r²SCAN predicts that the (100) facet of zirconium disilicide (Cmcm) (C49-type (c < a < b setting), 16.6 Å-thick slab, p(1×1) relaxation, cleavage splitting one atomic layer between both surfaces, terminations of 1 Zr + 1 Si and 1 Zr + 3 Si per cell, on the 1 Zr + 3 Si termination, Si at 0.03 Å depth below the topmost atom) (remark: r2SCAN probably overstates the clean faces' magnetism) has an out-of-plane displacement Δz from the bulk site (positive outward) of 0.25 Å, an in-plane displacement from the bulk position of 0.46 Å, a Bader effective charge Q of -0.32 e, a d_min(Si-Si) of 2.306 Å and a local magnetic moment of 0.00 μ_B. GGA-PBEsol predicts that the step along [010] on the (100) surface of platinum (Fm-3m) (vicinal (501), 9.8 Å terraces, step height 1 ML, no reconstruction, avg. over Pt sites with CN = 8 for r_cut = 3.32 Å) has a displacement u⊥ from the bulk lattice site (normal to the vicinal plane, positive outwards) of -0.08 Å, an average change from bulk in the lengths of bonds to neighboring atoms of -1.2 % and a centre of gravity of the occupied d states referenced to the Fermi energy of -2.65 eV. r²SCAN gives the (210) surface of SrO (Fm-3m) (16.2 Å slab, relaxed in the 1×1 cell, cut between atomic planes 1.15 Å apart, with Sr and O outermost on both sides, for the Sr atom 2.11 Å below the outermost atom) (remark: may depend on the slab's thickness) an out-of-plane displacement Δz from the bulk site (positive outward) of 0.13 Å, an in-plane displacement from the bulk position of 0.03 Å, a Bader effective charge Q of 1.53 e and a d_min(Sr-O) of 2.435 Å. r²SCAN predicts that the (111) facet of strontium titanium trioxide (Pm-3m) (cubic perovskite structure, 15.8 Å slab, relaxed in the 1×1 cell, a cut that shares one atomic plane's atoms between the two sides, with O outermost on one side and Sr and O on the other, on the side cut with O outermost, for the Ti atom 1.11 Å below the outermost atom) (remark: in r2SCAN the structure is unstable, or nearly so, even before it's strained; may depend on the slab's thickness) has an out-of-plane displacement Δz from the bulk site (positive outward) of -0.23 Å, an in-plane displacement from the bulk position of 0.08 Å, a Bader effective charge Q of 2.12 e and a d_min(Ti-O) of 1.686 Å. GGA-PBEsol gives a kink in the step along [1-10] on the (110) surface of elemental rhodium (Fm-3m) (Rh atom with coordination number 8 (cutoff 3.20 Å) on the unreconstructed (15 17 -3) vicinal surface, kink spacing 8.0 Å, terrace width 10.1 Å) a displacement u⊥ from the bulk lattice site (normal to the vicinal plane, positive outwards) of -0.07 Å, an average change from bulk in the lengths of bonds to neighboring atoms of -1.3 % and a centre of gravity of the occupied d states referenced to the Fermi energy of -2.50 eV. r²SCAN gives the (101) facet of titanium monoaluminide (P4/mmm) (L1_0 structure, 15.6 Å slab, relaxed in the 1×1 cell, cleaved between planes 1.42 Å apart, mixed Ti/Al termination on both sides, Al atom 1.34 Å below the topmost atom) (remark: r2SCAN probably overstates the clean faces' magnetism) an out-of-plane displacement Δz from the bulk site (positive outward) of 0.07 Å, an in-plane displacement from the bulk position of 0.04 Å, a Bader effective charge Q of -0.65 e, a d_min(Al-Al) of 2.758 Å and a local magnetic moment of 0.02 μ_B. GGA-PBEsol gives the open step along [1-100] on the (0001) surface of titanium (P6_3/mmc) (mean for Ti atoms coordinated by 6 atoms within 3.41 Å, non-reconstructed (11-29) vicinal with terraces of width 6.5 Å, averaged over the alternating pair of single-height steps) a displacement u⊥ from the bulk lattice site (normal to the vicinal plane, positive outwards) of -0.19 Å, an average change from bulk in the lengths of bonds to neighboring atoms of -3.5 % and a centre of gravity of the occupied d states referenced to the Fermi energy of -0.90 eV. GGA-PBEsol predicts that a kink in the step along [010] on the (100) surface of titanium(III) nitride (Fm-3m) (no reconstruction, vicinal (13 -1 3) cell with kinks every 6.3 Å along the step and 9.1 Å terraces, kink missing 0.5 N atoms compared with bulk plus terraces, N with coordination number 4 at a 2.53 Å cutoff) has a displacement u⊥ from the bulk lattice site (normal to the vicinal plane, positive outwards) of 0.02 Å and an average change from bulk in the lengths of bonds to neighboring atoms of -2.9 %.